First-principles data

- Mn₃PS₈ (R3̄m, #166): r²SCAN+rVV10 field gradient Vzz (Mn) -1.38 ×10²¹ V/m², field gradient's asymmetry (Mn) 0.95, quadrupole coupling size (Mn) 11.0 MHz, highest NQR line (Mn) 2.95 MHz, field gradient Vzz (P) 0.166 ×10²¹ V/m², field gradient's asymmetry (P) 0.00